DFT results

Within PW6B95-D3(BJ)//ωB97X-D3(BJ), gas-phase Cu(Me-amd) + Cl -> Cu(CH₃NC(CH₂)NCH₃) + HCl (Me-amd: N,N'-dimethylacetamidinate) (remark: the same calculation in ωB97M-V missed its lab check on transition metals' reaction enthalpies) is found to have an enthalpy change from reactants to products at 298 K of -30.4 kJ mol⁻¹.
the gas-phase protolysis Ni(CH2CHCH2)Cp + (CH3)3CNH2 → Ni((CH3)3CNH)Cp + CH3CHCH2 was studied in ωB97M-V//ωB97X-D3(BJ) (remark: this method missed its lab check on transition metals' reaction enthalpies), where its enthalpy change from reactants to products at 298 K equals 37.3 kJ mol⁻¹, its ΔG_rxn (100 °C, 1 bar) equals 25.3 kJ mol⁻¹, its ΔG_rxn (200 °C, 1 bar) equals 22.9 kJ mol⁻¹, its ΔG_rxn (300 °C, 1 bar) equals 20.8 kJ mol⁻¹ and its ΔG_rxn (400 °C, 1 bar) equals 18.8 kJ mol⁻¹.